Within SevenNet-l3i5 (machine-learned potential), cubic InNi2Re (Fm-3m, #225) is found to have an atomic volume of 14.1 A^3/atom.
Within MACE-MPA-0 (machine-learned potential), the (10-10) surface of trigonal Sr2BaO3 (P-3m1, #164) (12.8 Å film) is found to have an E_surf of 1.17 J/m^2.
Within PBE+D3(BJ), the (111) surface of cubic Ag2O (Pn-3m, #224) (10.9 Å film) is found to have an electron affinity (EA) of 4.56 eV.
Within DFT (r2SCAN), the (100) surface of tetragonal Fe2BaS4 (I4/m, #87) (10.9 Å film) (remark: doubtful) is found to have a DOS within ~0.2 eV of EF of 0.874 states/eV per atom.
Within DFT-PBE, trigonal SnMgN2 (P3m1, #156) is found to have an atomic volume of 14.4 A^3/atom.
Neutral antisite vanadium on the Co sublattice in tetragonal CoVSi (I-4m2, #119) (under -1% of biaxial strain in the (001) plane (on the ordered crystal's own axes), 24-atom cell, from the pure elements) was studied in SevenNet-0 (machine-learned potential), where its formation enthalpy equals 1.86 eV.
A neutral Pd vacancy (next to 3 Al and 6 Y) in trigonal AlPdY (P31m, #157) (27-atom cell, from the pure elements) was studied in LAK (remark: doubtful: it includes the strain energy of another functional's geometry), where its formation enthalpy equals 1.99 eV.
Within DFT-PBE, the (100) surface of TiNbO4 (Cmmm) (6.6 Å film) is found to have a work function φ of 4.80 eV.
Within DFT-PBEsol, rhombohedral Al2CS (R-3m, #166) (remark: doubtful) is found to have a DOS within ~0.2 eV of EF of 0.041 states/eV per atom.
Within DFT (r2SCAN), a (110)-oriented film of ordered Sc0.5In0.5N (about 9 Å thick ({100} on the underlying cubic axes)) is found to have a computed VBM–CBM gap of 0.43 eV.
The (10-10) surface of hexagonal SiC (P63/mmc, #194) (5.0 Å film) was studied in DFT (LDA), where its computed VBM–CBM gap equals 0.00 eV. As measured, bulk SiC (4H) has a band gap of 3.2 eV (approximate value).
A two-dimensional (2D) nanosheet of tetragonal Si2CO2 (I-4m2, #119) (3 layers) was studied in revPBE+D3(BJ), where its computed VBM–CBM gap equals 2.74 eV.